DFT results

r2SCAN molecular dynamics gives the recoil ejection of AlBr from the surface of (110) surface of aluminum, initially bare, with 4.4 bromine atoms added per square nanometer (T = 0 K, supercell area 0.90 nm², one trajectory following a 3.15 eV outward normal recoil of the whole AlBr species, with its Al atom 2.31 Å deeper than the topmost atom and 7 Al–Al bonds to the surface) a gain in potential energy (at 23.21 fs) of 0.33 eV, a gain in potential energy (at 46.58 fs) of 0.90 eV, a gain in potential energy (at 73.85 fs) of 1.48 eV, a gain in potential energy (at 105.02 fs) of 1.90 eV, a gain in potential energy (at 147.87 fs) of 2.35 eV and a gain in potential energy (at 202.41 fs) of 2.66 eV.